thermal ALD recipe for Rh on Rh(111) (Rh(acac)(cod)/purge/HI/purge/H2/purge), doses: 10 Pa for 2 s then 100 Pa for 10 s then 100 Pa for 10 s, with 5 s purges, acac: acetylacetonate, cod: 1,5-cyclooctadiene | a mean-field microkinetic model on optB88-vdW//rev-vdW-DF2 (worse than guessing on published processes) (remark: this model missed its lab check; the model has no sink for the precursor's carbon, so any that stays limits growth; self-limited growth) | net Rh gain per ALD cycle at a substrate temperature of 400 °C: 1.7 atoms/nm²